According to r2SCAN+rVV10, La2GeTe4 (P21/m) has a net magnetic moment μ of 0.0 μB/atom.